Calculated properties

model 2 of the a-SiO₂/a-InGaZnO₄ interface with a nearby O vacancy and added S, 1.3 Å into the amorphous InGaZnO4 from interface 2 by HISS (remark: one site in one model; a lower structure may be missing; the passivant doesn't stay bonded at the defect; an unsure charge correction; its depth differs with its charge; not checked against measurements) => passivation reaction energy (negative if exothermic) exchanging atoms with orthorhombic S8 (Fermi level at mid-gap of amorphous InGaZnO4) -2.05 eV, passivation reaction energy (negative if exothermic) from H2S, releasing H2 (Fermi level at mid-gap of amorphous InGaZnO4) -1.56 eV